Simulation summary

[HSE06 on r²SCAN geometries] amorphous InGaZnO4, O atom (bonded to 2 In and 2 Zn; 2.82 Å from the defect) at an O vacancy (charge 0; the missing O was bonded to 3 In and 1 Ga; nearest metals Ga at 1.4 Å, In at 1.9 Å, In at 2.2 Å, In at 2.6 Å and Ga at 3.4 Å) (remark: such values missed their lab check; a learned potential made the glass): quadrupole coupling C_Q of ¹⁷O = 3.44 MHz